Calculated properties

Within r²SCAN, a Ga atom (bonded to 4 O; 3.82 Å from the defect) at interstitial H (charge -1; as a hydroxyl; nearest metals Zn at 2.5 Å, In at 2.6 Å, Zn at 2.6 Å, In at 3.0 Å and Zn at 3.0 Å) in amorphous InGaZnO4 of low density (4.75 g/cm³) (remark: not checked against measurements; a learned potential made the glass; it may ionize in a larger cell; metals trap two of the electrons, and in HSE06 such forms are almost never as stable as charge +1; without the cell's charged background, about 0.2 eV higher per unit of positive charge; with the core hole its sign may differ) is found to have an initial-state Ga 1s binding energy relative to the average for gallium in the defect-free film of -0.43 eV and a defect-induced initial-state shift in the Ga 1s binding energy of the same atom of -0.06 eV.